Computed values

With DD-PBE0 on HSE06 geometries, we obtain for Cu_Si in 4H-SiC (4H phase, S = 1/2 center at the Si h site, net charge -2 e, local symmetry close to Cs) a net spin on all the C atoms of 0.54 electrons, a net spin on all the Cu atoms of 0.40 electrons and a net spin on all the Si atoms of 0.06 electrons.